DFT results

| Crystal | Space group | System | Theory | Result |
|---|---|---|---|---|
| OsGe | P2<sub>1</sub>3 | biaxially strained by +1.6% in the (111) plane | PBEsol | cell length a 4.920 Å; calculated density 14.67 g/cc; avg. NN distance r<sub>NN</sub> 2.446 Å; smallest first-neighbour distance of osmium 2.422 Å; largest Os–ligand distance in the first coordination shell 2.504 Å; (111) out-of-plane strain -0.911 % |
| Zn5S2Se2Te | R3m | +2.4% biaxial strain in the (10-10) plane, other dimensions held | Stillinger-Weber (force field) | E(ε) − E(0) 15.48 meV atom⁻¹; ⟨σ<sub>∥</sub>⟩ (tension positive) 4.305 GPa |
| MoWTaN<sub>3</sub> | P3m1 | biaxially strained by +1% in the (0001) plane | PBEsol | mean density of states in a window of roughly ±0.2 eV centred on E<sub>F</sub> 0.491 states/eV per atom |
| NiPtRu<sub>2</sub>Ge<sub>4</sub> | Pm | ε_[100] = -2%, uniaxial | PBEsol | largest Pt–ligand distance in the first coordination shell 3.243 Å; average strain perpendicular to the loading direction 0.909 % |